Computed values

Mn3 Ni4 Sb3(110) surface (Imm2, #44) | RPBE | RPBE molecular adsorption energy of CO -1.44 eV